CoGe₂ in No. 12 by HISS => DOS near E_F (about ±0.2 eV) 0.317 states/eV per atom
FeSO₄F in No. 15, oxygen-site chlorine (site 1 of 2), 1 in 16 by DFT (PBEsol) (remark: not the ground state) => total magnetic moment per cell 19 μB, maximum local spin moment 3.868 μB
SrAuBi2, (100) film, about 7 Å thick (on the ordered crystal's own axes), with Eu for the outermost Sr by r2SCAN meta-GGA => magnetization M 1.16 μB per atom
AuAgIn₄ in No. 123, silver-site platinum, 1 in 4 by DFT (PBEsol) => DOS near E_F (about ±0.4 eV) 0.342 states/eV per atom
Ba₂SrTi₃O₉ in No. 35 by DD-RSH-CAM => computed largest gap near E_F 4.176 eV, computed energy gap between occupied and unoccupied states 4.176 eV
AgRh₃NiPt₄ in No. 42 by r2SCAN meta-GGA => E_form 0.04 eV per atom
SrInP in No. 129, (100) surface plane, 10.7 Å film by r2SCAN meta-GGA => surface energy σ 0.78 J/m2
WCo₄Al in No. 164, (10-10) surface plane, 4.0 Å film by HSE06 hybrid DFT => DOS near E_F (about ±0.2 eV) 0.307 states/eV per atom, near-E_F spin polarization 11.78 %, maximum local spin moment 2.250 μB